Calculated properties

| compound | space group | method | lowest q = 0 optical phonon frequency ν_opt (minus sign if imaginary) [1/cm] |
|---|---|---|---|
| SrBiS₂Cl | #12 | HSE06 | 20.04 |